MgCo3Al2 (space group P4/mmm) by SCAN+rVV10 (remark: doubtful: it includes the strain energy of another functional's geometry) => formation enthalpy -0.39 eV/atom